Within r²SCAN+rVV10, a surface N atom (bonded to H and Si, and to 2 B of the adsorbate; donating an H bond to N; level with the adsorbate-free surface's top heavy atom) beside the adsorbed product of the step N-H* + B2H6 → N-B2H5* + H2 on (0001) surface of β-Si3N4 with NH2 and NH coverages of 6.0 and 6.0 nm⁻² (θ = 0.67 nm⁻²) (remark: the product may have lower forms) is found to have a bond length N-H of 1.03 Å, a bond length N-Si of 1.78 Å, a shortest bond length N-B (to the adsorbate) of 1.54 Å, a longest bond length N-B (to the adsorbate) of 1.55 Å and a hydrogen-bond length from H to its acceptor (donated to N) of 1.84 Å. Within r²SCAN+rVV10, an N atom (in NH; bonded to H, and to O and Si of the surface) of reacted NH (turned into H2NO (with OH from the slab, on Si)) on silanol-terminated α-quartz SiO2(0001) slab (geminal SiOH: 9.7 nm⁻²) (θ = 0.70 nm⁻²) (remark: other products may be lower) is found to have a bond length N-H of 1.01 Å, a bond length N-O (to the surface) of 1.42 Å, a bond length N-Si (to the surface) of 1.70 Å and a height above the adsorbate-free surface's top heavy atom of 0.5 Å.